zinc-blende SiC, zinc replacing silicon, total spin moment of 2 μB in the 0 charge state and 1 μB in the -1 charge state; HISS (remark: such barriers missed their lab check, and real ones can be far lower); Marcus electron-capture barrier, q = 0: 1.05 eV; Marcus barrier for hole capture in charge state -1: 0.21 eV
AlN, strontium replacing aluminum, total spin moment of 1 μB in the 0 charge state and 0 μB in the -1 charge state; HISS (remark: such barriers missed their lab check, and real ones can be far lower); Marcus barrier for hole capture in charge state -1: 0.18 eV
Si, complex formed by a substitutional selenium impurity and a substitutional indium impurity, total spin moment of 0 μB in the +1 charge state and 1 μB in the 0 charge state; DD-r2SCAN (remark: such barriers missed their lab check, and real ones can be far lower); Marcus electron-capture barrier, q = +1: 0.22 eV
m-ZrO<sub>2</sub>, bismuth replacing zirconium, total spin moment of 0 μB in the +1 charge state and 1 μB in the 0 charge state; HISS (remark: one charge is never the lowest (negative U); such barriers missed their lab check, and real ones can be far lower); Marcus electron-capture barrier, q = +1: 0.96 eV